First-principles data

HSE06 run on MgCd6S3Te4 in R3m finished: computed widest gap near the Fermi level = 0.942 eV, computed gap between filled and empty levels = 0.942 eV
r2SCAN run on Sr3ZnTa2O9 in P-3m1 finished: volume = 13 Å³ per atom
PBEsol run on Co2Pt2Ni3 in P-1 finished: density of states within about 0.4 eV of the Fermi level = 1.214 states/eV per atom, spin polarisation near the Fermi level = -53.16 %, largest spin moment on one atom = 1.809 μB
r2SCAN run on SrRu2Ge2 in I4/mmm finished: density of states within about 0.4 eV of the Fermi level = 0.451 states/eV per atom
PBEsol run on C15 TaCo2 in Fd-3m, Mo incorporated on the Co sublattice, 1-in-16 replacement finished: density of states within about 0.4 eV of the Fermi level = 1.357 states/eV per atom, spin polarisation near the Fermi level = -0.68 %, largest spin moment on one atom = 0.037 μB
r2SCAN+D3(BJ)-ATM run on Zn3Ta2O8 in C2/c, Cu incorporated on the Zn sublattice (site 2 of 2), 1-in-6 replacement finished: net spin moment of the cell = 1 μB, largest spin moment on one atom = 0.690 μB
PBEsol run on Na2H4AlO4Cl in P4/nmm, F incorporated on the O sublattice, 1-in-16 replacement finished: computed widest gap near the Fermi level = 4.192 eV, computed gap between filled and empty levels = 0.000 eV
r2SCAN run on AlB2-type NbB2 in P6/mmm, Ru incorporated on the Nb sublattice, with 25% ruthenium finished: lattice constant a = 3.065 Å, lattice constant c = 3.386 Å, mean distance from the doped site to its 12 nearest neighbours = 2.471 Å, change in volume per atom = -0.261 %